AuCrF6 [R-3, No. 148] was studied in r²SCAN+U, where its modulus of the Au atomic spin moment with SO coupling equals 0.94 μ_B, its modulus of the Cr atomic spin moment with SO coupling equals 2.25 μ_B and its total spin moment (SOC included) equals 1.07 μB per formula unit.
URh2B2C [I4/mmm, No. 139] was studied in r²SCAN, where its modulus of the U atomic spin moment with SO coupling equals 1.81 μ_B.
Within r²SCAN+rVV10, Rb2EuMgSb2 [P-4m2, No. 115] is found to have a modulus of the Eu atomic spin moment with SO coupling of 6.83 μ_B.
PuOCl2 [Immm, No. 71] was studied in r²SCAN+rVV10, where its modulus of the Pu atomic spin moment with SO coupling equals 3.27 μ_B and its total spin moment (SOC included) equals 3.84 μB per formula unit.
Within r²SCAN+U, Sr2MnHfO6 [P4/mmm] is found to have a modulus of the Mn atomic spin moment with SO coupling of 2.57 μ_B.
Within r²SCAN+rVV10, TaVW2S8 [Pmm2] is found to have a modulus of the V atomic spin moment with SO coupling of 0.64 μ_B.
CaPdIrO6 [P-31c, No. 163] was studied in r²SCAN, where its modulus of the Ir atomic spin moment with SO coupling equals 0.98 μ_B and its modulus of the O atomic spin moment with SO coupling equals 0.19 μ_B.
Within r²SCAN, Co5PtS8 [F-43m, No. 216] is found to have a modulus of the Pt atomic spin moment with SO coupling of 0.18 μ_B and a total spin moment (SOC included) of 1.06 μB per formula unit.
K2Cu2PaS4 [C2/m, No. 12] was studied in r²SCAN, where its modulus of the Pa atomic spin moment with SO coupling equals 0.66 μ_B.
Ra2MnPuO6 [Fmmm, No. 69] was studied in r²SCAN+U, where its modulus of the Mn atomic spin moment with SO coupling equals 3.30 μ_B and its modulus of the Pu atomic spin moment with SO coupling equals 2.65 μ_B.
NiPtSnO6 [P4_2nm, No. 102] was studied in r²SCAN+U, where its modulus of the Ni atomic spin moment with SO coupling equals 1.58 μ_B, its modulus of the Pt atomic spin moment with SO coupling equals 0.39 μ_B and its modulus of the O atomic spin moment with SO coupling equals 0.10 μ_B.
WNi4Pt5 [P4/mmm, No. 123] was studied in r²SCAN, where its modulus of the Ni atomic spin moment with SO coupling equals 0.90 μ_B.